DFT results

the reaction SiH₂Cl₂* → SiH₂Cl* + Cl* on Ni/Si-terminated NiSi(111) precovered with 1.9 (Cp) per nm² (surface cell area 1.54 nm²) was studied in RPBE//rev-vdW-DF2 (remark: getting through the layer probably has a higher barrier; only an estimate, as no saddle converged), where its Ea,rev (from separately adsorbed products) equals 1.60 eV and its ETS relative to the gas-phase reactant equals 0.43 eV.
Within r2SCAN+rVV10//rev-vdW-DF2, decomposition of SiH₂Cl₂* to SiHCl₂* + H* on Ru/Si-terminated RuSi(110) in the CsCl structure type, preloaded with 7.2 Cl/nm² (surface cell area 0.97 nm²) (remark: the same calculation in rev-vdW-DF2 missed its lab check on clean surfaces' barriers; the layer rearranges into a higher form than its reference, and a lower one may exist; an adsorbed state may be short-lived; the surface itself rearranges) is found to have an Ea,rev (from separately adsorbed products) of 0.43 eV.